Simulation summary

Formula & Symmetry & Case & Method & Remark & Result \\
\hline
Ca1 Cl5 Ti1 & C2/c, monoclinic & uniaxially strained by -0.75% along [001] & PBEsol & - & lattice parameter a 10.90 angstrom; lattice constant b 7.809 angstrom; c 9.183 angstrom; ρ$_{calc}$ 2.461 g cm⁻³; mean nearest-neighbor separation 2.427 angstrom; d$_{min}$(Ti–first shell) 2.338 angstrom \\
Cu1 Ni2 O3 & I4/mmm, tetragonal & - & LDA+U & - & computed VBM–CBM gap 0.00 eV \\
Cu3 Se2 & Cmm2, orthorhombic & - & PBE & doubtful: it relaxed to a cell whose proportions differ from the given one's by over 8% & density of states within about 0.2 eV of the Fermi energy 0.856 states/eV per atom \\
K2TaSbO6 & P4/mmm & +3% uniaxial strain along [110] & SevenNet-0 (machine-learned potential) & - & cell volume per atom 13.3 Å^3/atom \\
antiperovskite ZnCNi$_{3}$ & - & biaxially strained by +3% in the (001) plane, cell otherwise fixed & PBE & doubtful & mean in-plane normal stress in the tension-positive convention 11.70 GPa \\
Mo3 S8 Sn1 & P$\bar{6}$m2, hexagonal & - & PBE+D3(BJ) & - & enthalpy of formation -0.74 eV/atom \\
Pd1 Pt1 Si2 & Cc, monoclinic & +3% (010) biaxial strain & PBE & - & lattice parameter a 7.314 angstrom; lattice constant b 11.82 angstrom; c 5.809 angstrom; ρ$_{calc}$ 9.464 g cm⁻³; mean nearest-neighbor separation 2.460 angstrom; d$_{min}$(Si–first shell) 2.441 angstrom \\
Al1 In1 O3 & P6$_{3}$/mmc, hexagonal & - & PBE & - & cell volume per atom 11.3 Å^3/atom \\
Ba3ZrTi2O9 & P4/mmm & - & PBEsol & - & lattice parameter a 4.060 angstrom; c 12.08 angstrom; ρ$_{calc}$ 6.197 g cm⁻³; mean nearest-neighbor separation 2.158 angstrom; d$_{min}$(Ti–first shell) 1.937 angstrom; distance from Ti to its farthest first-shell neighbor 2.030 angstrom \\
ordered Sn$_{0.5}$Ge$_{0.5}$ & P6$_{3}$mc, hexagonal & - & PBE & - & enthalpy of formation 0.04 eV/atom \\
L10 NiFe & - & strained +3.6% in shear between [110] and [001] & EAM (force field) & - & frequency of the lowest Γ-point optical mode (negative values denote imaginary frequencies) 332.2 cm⁻¹ \\
ordered Hf$_{0.75}$Zr$_{0.25}$O$_{2}$ & P$\bar{4}$3m, cubic & - & PBE & doubtful & frequency of the lowest Γ-point optical mode (negative values denote imaginary frequencies) -131.4 cm⁻¹ \\